First-principles data

Task: estimate the DFT (r2SCAN) result for a Ga atom (bonded to 4 O at 1.81 to 1.93 Å) in a-In–Ga–Zn–O with cation ratio In:Ga:Zn = 1:3:2 (defect-free, quenched sample 4) (remark: such values missed their lab check; a learned potential made the glass; the sign means little, as η is near 1).
Answer: nuclear quadrupole coupling constant C_Q of ⁷¹Ga 16.6 MHz and EFG asymmetry parameter η 0.94

Q: What does r2SCAN+rVV10 give for perovskite SrTiO3 with 1 Ti vacancy and 2 O vacancies in 4 formula units (lowest arrangement found, stress-free, space group P1, pseudocubic axes a ≤ b ≤ c) (remark: not checked against measurements; functionals disagree on whether it's polar; the cell is polar, so this may be a frozen ferroelectric's response; omits the quantum motion that keeps real SrTiO3 non-polar; includes local shifts around the defects)?
A: The ionic polarization P$_{ion}$ (nominal charges) is 16.2 μC cm⁻².